ReI₄⁺ formation from gas-phase ReI₅ (e⁻ + ReI₅ → ReI₄⁺ + I + 2e⁻); ωB97M-V//ωB97X-D3(BJ) (remark: not checked against measurements); thermochemical threshold energy at 0 K 8.83 eV